First-principles data

MACE-MPA-0 (machine-learned potential) gives the (11-20) surface of RuZrN2 (#166) (8.2 Å thick film) a surface energy of 1.46 J/m2.
PBEsol gives the (001) surface of orthorhombic sodium tetrafluoroborate (3.4 Å thick film) a surface energy of 0.14 J/m2.